DFT results

1. OsTlOCl4 (C2/m), nanosheet, layer count 2: r2SCAN+rVV10 electronic DOS in a window of about ±0.2 eV centered on the Fermi energy 0.444 states/eV per atom
2. FeCo2Pt5Ni2(1 1 0) surface (P4/mmm), thickness t = 3.8 Å: PBEsol+DMFT largest local d moment surviving at long times in the paramagnet 2.873 μ_B, largest instantaneous d-shell magnetic moment 3.011 μ_B
3. Rb2CaMgSb2 (P-4m2), neutral Ca vacancy, cell size N_atoms = 24: HSE06 hybrid DFT theoretical widest band gap in the vicinity of the Fermi level 0.635 eV, theoretical HOMO-LUMO gap 0.000 eV, total magnetic moment per cell 2 μ_B, largest local spin magnetic moment μ_spin 0.295 μ_B
4. Sr3Zn2Sn4 (C2/m): r2SCAN meta-GGA shortest interatomic distance 2.737 Å
5. MoRh2 (Cmcm), neutral Rh-on-Mo antisite defect, cell size N_atoms = 36: r2SCAN+SOC electronic DOS in a window of about ±0.4 eV centered on the Fermi energy 0.757 states/eV per atom
6. Hf2AlN (R-3m): GGA-PBEsol C13 101.4 GPa, C33 258.4 GPa, C44 89.11 GPa, Voigt-Reuss-Hill Poisson ratio ν_VRH 0.253, longitudinal wave velocity of the polycrystalline aggregate 5.151 km s⁻¹, transverse elastic wave velocity in the polycrystal 2.964 km s⁻¹
7. Ti2NbAl5(1 0 0) surface (I4/mmm), thickness t = 7.8 Å: r2SCAN meta-GGA electron work function 4.27 eV
8. NaRhS2 (P-3m1): MACE-MPA-0 (machine-learned potential) C44 11.05 GPa, Voigt-Reuss-Hill Poisson ratio ν_VRH 0.284, longitudinal wave velocity of the polycrystalline aggregate 4.237 km s⁻¹, transverse elastic wave velocity in the polycrystal 2.326 km s⁻¹, θD from the mean sound velocity 291.3 K
9. In2SnSe3 (P2_1/m): HSE06 hybrid DFT theoretical widest band gap in the vicinity of the Fermi level 1.016 eV, theoretical HOMO-LUMO gap 1.016 eV
10. La2Sc2Bi2P(1 0 0) surface (I4/mmm), thickness t = 4.8 Å: GGA-PBEsol surface energy γ 0.85 J/m^2
11. Nb6MoSn (Pm-3), neutral Nb vacancy, 32 atoms per supercell, pure elements as reference: HSE06 hybrid DFT (remark: doubtful: it includes the strain energy of another functional's geometry) E_form 3.68 eV
12. TiNb3C2N2 (I4/mmm), neutral Nb vacancy (next to 4 C and 2 N), 32 atoms per supercell, pure elements as reference: r2SCAN meta-GGA E_form 3.32 eV